First-principles data

Compound  Space group  System  Theory  Remark  Result
Si$_{3}$C  -  (11$\bar{2}$0)-oriented slab, ~8 Å thick, outermost Si replaced by Ge  PBEsol  -  mean nearest-neighbor separation 2.004 angstrom; separation of the outermost nuclei along the surface normal 8.226 angstrom; first-neighbor distance from a substitutional site to the film's host atoms 2.455 angstrom
Zr$_{2}$NbN$_{3}$ (10$\bar{1}$0)  P$\bar{3}$m1, #164  t$_{film}$ = 11.0 Å  PBEsol  -  mean nearest-neighbor separation 2.137 angstrom; height difference between the highest and lowest nuclei in the film 9.762 angstrom; shortest interatomic distance 1.957 angstrom
ordered Mg$_{0.75}$Zn$_{0.25}$O (110)  P4/mmm, #123  t$_{film}$ = 8.5 Å  PBEsol  -  mean nearest-neighbor separation 2.097 angstrom; height difference between the highest and lowest nuclei in the film 6.502 angstrom; shortest interatomic distance 2.078 angstrom
niobium(II) sulfide (11$\bar{2}$0)  P$\bar{6}$m2, #187  t$_{film}$ = 9.8 Å  r²SCAN  -  mean nearest-neighbor separation 2.500 angstrom; height difference between the highest and lowest nuclei in the film 8.729 angstrom; shortest interatomic distance 2.432 angstrom
hafnium(IV) telluride  P$\bar{3}$m1, #164  isolated sheet, 2-layer  PBE+D3(BJ)  -  mean nearest-neighbor separation 2.874 angstrom; separation of the outermost nuclei along the surface normal 10.21 angstrom; avg. interlayer spacing 6.617 angstrom
rutile tungsten(IV) oxide (001)  -  t$_{film}$ = 5.3 Å  PBEsol  -  mean nearest-neighbor separation 1.900 angstrom; height difference between the highest and lowest nuclei in the film 3.879 angstrom; shortest interatomic distance 1.879 angstrom
MoPI  P6$_{3}$mc, #186  isolated sheet, 2-layer  r²SCAN+D3(BJ)  -  mean nearest-neighbor separation 2.557 angstrom; separation of the outermost nuclei along the surface normal 9.801 angstrom; avg. interlayer spacing 6.351 angstrom
phi-AgIn2  I4/mcm  (101) surface, 6.7 Å film  PBE  -  mean nearest-neighbor separation 2.893 angstrom; height difference between the highest and lowest nuclei in the film 5.239 angstrom; shortest interatomic distance 2.851 angstrom
common salt (110)  -  t$_{film}$ = 7.9 Å  PBEsol  -  mean nearest-neighbor separation 2.707 angstrom; height difference between the highest and lowest nuclei in the film 5.997 angstrom; shortest interatomic distance 2.688 angstrom
CoFe (100)  C2/m, #12  t$_{film}$ = 8.5 Å  PBE  -  mean nearest-neighbor separation 2.399 angstrom; height difference between the highest and lowest nuclei in the film 7.037 angstrom; shortest interatomic distance 2.374 angstrom
ordered Hf$_{0.5}$Ti$_{0.5}$Si (010)  Pmc2$_{1}$, #26  t$_{film}$ = 15.4 Å  PBE  -  mean nearest-neighbor separation 2.523 angstrom; height difference between the highest and lowest nuclei in the film 14.46 angstrom; shortest interatomic distance 2.390 angstrom
wurtzite cadmium(II) sulfide (10$\bar{1}$0)  P6$_{3}$mc, #186  t$_{film}$ = 7.3 Å  PBE  -  mean nearest-neighbor separation 2.487 angstrom; height difference between the highest and lowest nuclei in the film 5.321 angstrom; shortest interatomic distance 2.446 angstrom
HfZrSi2  P21/m  (010) surface, 5.7 Å film  PBE  -  mean nearest-neighbor separation 2.549 angstrom; height difference between the highest and lowest nuclei in the film 3.996 angstrom; shortest interatomic distance 2.422 angstrom
Hf$_{2}$TiC$_{3}$ (110)  I4/mmm, #139  t$_{film}$ = 9.0 Å  r²SCAN  -  mean nearest-neighbor separation 2.199 angstrom; height difference between the highest and lowest nuclei in the film 6.879 angstrom; shortest interatomic distance 2.092 angstrom
Cr$_{3}$GeN (100)  P$\bar{4}$2$_{1}$m, #113  t$_{film}$ = 5.3 Å  PBE  doubtful  mean nearest-neighbor separation 1.988 angstrom; height difference between the highest and lowest nuclei in the film 4.041 angstrom; shortest interatomic distance 1.806 angstrom
Ba$_{3}$Cd$_{2}$As$_{4}$ (010)  C2/m, #12  t$_{film}$ = 4.7 Å  PBE  -  mean nearest-neighbor separation 2.801 angstrom; height difference between the highest and lowest nuclei in the film 2.689 angstrom; shortest interatomic distance 2.420 angstrom